DFT (r2SCAN) predicts that Ga₂BaO₄ (P2₁/c) has a V/N of 16 Å^3/atom.
DFT (r2SCAN) gives the (110) surface of Ho3Co4Ga4 (I-43m) (no spin) a surface energy of 1.6 J m⁻².